1. anatase TiO2(001) hydroxylated to 4.7 terminal OH groups/nm², Cl atom (bonded to Si, and to Ti of the surface) of intact adsorbed SiH2Cl2, adsorbate coverage of 0.78 per nm²: r2SCAN+rVV10 (remark: the real surface's full reconstruction is left out; partly dissociated, with a bond stretched by over 18%) bond distance R(Cl–Si) 2.51 angstrom, Cl(adsorbate)-Ti(surface) bond distance 2.43 angstrom, perpendicular height above the outermost heavy atom of the adsorbate-free substrate 0.8 angstrom
2. hydroxylated wurtzite ZnO(0001), with 5.6 bridging OH per nm², Cl atom (in ClH2Si; bonded to Si) of reacted SiH2Cl2 (split into ClH2Si (on O) and Cl (on Zn)), coverage 0.92 per nm²: r2SCAN+rVV10 (remark: the slab has an unscreened polarization field; other products may be lower) bond distance R(Cl–Si) 2.10 angstrom, perpendicular height above the outermost heavy atom of the adsorbate-free substrate 1.9 angstrom
3. bare, unpassivated (111) Cu2O, Cl atom (bonded to Si, and to Cu of the surface) of intact adsorbed SiMe3Cl, adsorbate coverage of 0.81 per nm²: r2SCAN+rVV10 (remark: another termination may be more stable; the surface is metastable, as it has a lower form; includes a rearrangement of the slab; at best metastable, as a reacted form is lower) bond distance R(Cl–Si) 2.16 angstrom, Cl(adsorbate)-Cu(surface) bond distance 2.21 angstrom, perpendicular height above the outermost heavy atom of the adsorbate-free substrate 1.6 angstrom
4. Si(100)-(2×1), with one Cl on each dimer atom, surface Cl atom (bonded to Si of the adsorbate; 1.7 Å above the adsorbate-free surface's top heavy atom) beside reacted SiF2 (turned into ClF2Si (with Cl from the slab, on Si)), coverage 0.85 per nm²: r2SCAN+rVV10 (remark: other products may be lower) distance from surface Cl to the bonded Si atom of the adsorbate 2.02 angstrom
5. non-crystalline InGaZnO4 carrying 6.9 OH per nm² of surface, Cl atom (in Cl2Si; bonded to Si; one of 2 alike) of the adsorbed product of the step O-H* + O-SiCl3* → (O)2SiCl2* + HCl (earlier: SiCl4 binds at O-H and loses Cl as HCl), adsorbate coverage of 0.86 per nm²: r2SCAN+rVV10 (remark: one small patch, and a learned potential made the glass; the surface is metastable, as it has a lower form; the product may have lower forms) bond distance R(Cl–Si) 2.03 angstrom, perpendicular height above the outermost heavy atom of the adsorbate-free substrate 2.1 angstrom
6. distorted, bare (100) slab of cubic TaN, Cl atom (bonded to Si) of intact adsorbed SiCl4, adsorbate coverage of 0.65 per nm²: r2SCAN+rVV10 (remark: the thin slab distorts; the surface is metastable, as it has a lower form; partly dissociated, with a bond stretched by over 18%; at best metastable, as a reacted form is lower) bond distance R(Cl–Si) 2.07 angstrom, perpendicular height above the outermost heavy atom of the adsorbate-free substrate 3.9 angstrom